With rev-vdW-DF2//r2SCAN+rVV10, we obtain for the reaction OH(surface) + HBr(g) → Br(surface) + H2O(g) on hydroxylated β-Ga2O3(010), with 5.8 terminal OH and 5.8 bridging OH per nm², after replacing 11.6 OH per nm² by Br (1.37 nm² cell) (remark: not checked against measurements; a rebuilt layer, which a real surface needn't reach) a mean reaction energy between zero coverage and this coverage of -0.10 eV and a mean differential reaction energy over the coverage step from 8.7 per nm² to this coverage of 0.30 eV.